Calculated properties

1. tetragonal Zn8Ag (I4/mmm): r2SCAN mean Bader atomic volume of silver 17.8 Å^3, mean Bader atomic volume of zinc 14.1 Å^3
2. orthorhombic In5Ho3 (Cmcm): r2SCAN unscreened free-carrier plasma energy ħω_p 3.33 eV, minimum principal-axis bare plasma energy ħω_p,min 2.88 eV, energy of the lowest plasmon mode 12.58 eV, plasmonic figure of merit −ε′/ε″ at 633 nm 0.15, solar energy absorption of an opaque layer 40 %, VLT (10 nm film) 24 %
3. tetragonal GaMoZr2 (P4/mmm): r2SCAN number of 4p electrons per gallium atom in filled states 2.3, gallium 4p band centre (filled states only, Fermi level at zero) -2.23 eV
4. monoclinic IrCdSr2O6 (P2_1/c): r2SCAN formation energy -1.93 eV/atom
5. triclinic C10H10ClN3O2S (P-1): HSE06 calculated Eg 2.70 eV
6. cubic RhCa6Ba2 (Fm-3m): r2SCAN formation energy -0.13 eV/atom
7. hexagonal InZnHf (P6_3/mmc): r2SCAN cell volume per atom 19.0 Å^3/atom
8. orthorhombic ZnAu2Ca2 (Immm): r2SCAN density of states at the Fermi level 0.40 per eV per atom
9. monoclinic Sc2MnRb2S6 (C2/m): r2SCAN formation energy relative to the convex hull 31 meV per atom, cohesion energy 4.42 eV/atom, density 3.10 g/cc
10. elpasolite BiNaCs2Br6: r2SCAN+rVV10 NN Bi–Br separation 2.83 Å, NN Na–Br separation 2.83 Å, NN Cs–Br separation 4.01 Å
11. tetragonal Ga2Cu2Ca (P4/nmm): r2SCAN mean Bader atomic volume of calcium 13.8 Å^3, mean Bader atomic volume of copper 17.7 Å^3, mean Bader atomic volume of gallium 19.0 Å^3
12. Hf2CuAs (P21/m): r2SCAN (remark: metallic, and in good metals electrons carry most of the heat) B/G 1.74, speed of longitudinal sound waves 4.78 km s⁻¹, vt 2.73 km s⁻¹, average sound velocity 3.03 km s⁻¹, T_Debye 349 K, minimum lattice thermal conductivity 0.85 W/mK
13. orthorhombic Ni2CuSeS2 (Cmc2_1): r2SCAN site-averaged Ni spin moment (incl. induced contributions) 1.28 Bohr magnetons
14. orthorhombic CoLaGe2 (Cmmm): r2SCAN cell volume per atom 19.4 Å^3/atom
15. hexagonal Mn12Tb2P7 (P-6): r2SCAN orbital-resolved DOS at EF for Tb 5d (eV⁻¹ per Tb atom) 0.47, orbital-resolved DOS at EF for Mn 3d (eV⁻¹ per Mn atom) 0.68, orbital-resolved DOS at EF for P 3p (eV⁻¹ per P atom) 0.10
16. tetragonal NpAcN2F (P4/nmm): r2SCAN saturation magnetisation μ_0M_s 0.42 T, spin polarization of the density of states at the Fermi level 72 %
17. rhombohedral Al4Zn (R-3m): r2SCAN elastic modulus c11 143 GPa, elastic modulus c12 69.2 GPa, elastic modulus c13 64.8 GPa, elastic modulus c33 145 GPa, elastic modulus c44 35.1 GPa, elastic modulus c14 -3.1 GPa
18. orthorhombic SnPt2Y6 (Immm): r2SCAN σ_abs/V for a small spherical nanoparticle in water at λ = 400–700 nm 21 μm²/μm³, σ_abs/V for a small spherical nanoparticle in water at λ = 700–1350 nm 6.0 μm²/μm³
19. tetragonal CrMo6W (P4/mmm): r2SCAN interband contribution to ε2 at 0.5 eV 116, interband contribution to ε2 at 0.75 eV 117, interband contribution to ε2 at 1 eV 52, interband contribution to ε2 at 1.25 eV 35, interband contribution to ε2 at 1.5 eV 29, interband contribution to ε2 at 2 eV 29
20. Ti2Ta3B6 (Cmmm): r2SCAN (remark: metallic, and in good metals electrons carry most of the heat) B/G 1.19, speed of longitudinal sound waves 7.55 km s⁻¹, vt 4.76 km s⁻¹, average sound velocity 5.24 km s⁻¹, T_Debye 716 K, minimum lattice thermal conductivity 2.0 W/mK
21. orthorhombic Fe5Y2B4 (Fmmm): r2SCAN modulus of rigidity 91.1 GPa, Young's modulus 230 GPa, Poisson ratio 0.26, density 6.35 g/cc, incompressibility K 160 GPa, universal anisotropy index A^U 0.48
22. RbAgH2 (I-42d): r2SCAN+SOC spin-orbit-induced spin splitting in the valence band 0.00 meV, spin-splitting energy ΔE (CB) 35 meV
23. orthorhombic PtPd3Si2 (Pmc2_1): r2SCAN cell volume per atom 14.3 Å^3/atom
24. tetragonal In4Pd3RhSr2 (P-4m2): r2SCAN mean Bader atomic volume of strontium 19.8 Å^3, mean Bader atomic volume of rhodium 24.2 Å^3, mean Bader atomic volume of palladium 25.7 Å^3, mean Bader atomic volume of indium 22.6 Å^3